Al1 Co3 Si5 (space group C2/c, no. 15), (110) facet, 9.7 Å thick
functional: r²SCAN
average nearest-neighbour interatomic distance: 2.269 Å
z_max − z_min of the slab's atomic positions: 8.541 Å
min. internuclear distance: 2.216 Å

VMoMnFeAl (space group R3m), (11-20) surface, 8.1 Å film
functional: r²SCAN
average nearest-neighbour interatomic distance: 2.365 Å
z_max − z_min of the slab's atomic positions: 6.483 Å
min. internuclear distance: 2.280 Å

cubic dicalcium stannide (space group Fm-3m, no. 225), (311) facet, 11.3 Å thick
functional: r²SCAN
average nearest-neighbour interatomic distance: 3.076 Å
z_max − z_min of the slab's atomic positions: 9.769 Å
min. internuclear distance: 2.933 Å

Mg1 Ni2 Si2, (100) surface slab, thickness t ≈ 11 Å (ordered-cell indices), In substitution at the outermost Mg sites
functional: GGA-PBEsol
average nearest-neighbour interatomic distance: 2.374 Å
thickness between the outermost atoms: 10.27 Å
distance from a substituted site to the nearest host atom in the film: 3.149 Å